Computed values

C1 K1 N1 O1 in R3m, rhombohedral; vdW-DF-cx (remark: doubtful); hole mass (harmonic mean over directions) 2.546 m_e